Computed values

According to PBEsol, CdAlSiN₃ (P2₁) (+3% biaxial strain in the (100) plane, other dimensions held) has a lowest zone-centre optic mode frequency (negative when imaginary) of 103.1 cm⁻¹.

At the PBEsol level, HfGeS₄ (I4₁/a) shows an enthalpy of formation of -0.86 eV atom⁻¹.

At the r²SCAN+D3(BJ) level, CaAgTeCl (R-3m) shows an average volume per atom of 26.1 Å^3/atom.

At the LDA level, MgLaYAl (F4̄3m) shows a K_0 of 54 GPa.

According to r²SCAN+SOC, Ti₂MoAu (Ama2) (remark: doubtful: the average over energy may be far from the value at the Fermi level itself, and can even change the other way) has a D(E) averaged from about 0.2 eV below to about 0.2 eV above E_F of 0.707 states/eV per atom.

At the PBEsol level, Ag3Sn (I4/mmm) shows a bulk resistivity at room temperature of 9.2 μΩ cm. Measurements on Ag3Sn (Cu3Ti type (oP8), Pmmn) find a resistivity of 12.5 μΩ cm.

According to HSE06, TiZrInGa (P4mm) has a calculated bandgap of 0.00 eV.

According to PBEsol+DMFT, HfNi₃ (Pm3̄m) (on the lattice of HfIr3) has a maximum long-time d-shell magnetic moment in the paramagnetic phase of 0.022 Bohr magnetons, a largest unscreened (instantaneous) d-shell local moment of 1.030 Bohr magnetons and a mass enhancement factor of 1.247.